Calculated properties

* Ag with 0.15% In, 25 nm grains and Σ5(310) boundaries: DFT (PBE) segregation energy E_seg -0.320 eV
* Ag(0.14% Cu) with Σ5(310) grain boundaries and 40 nm grain size: DFT (PBE) segregation energy E_seg -0.290 eV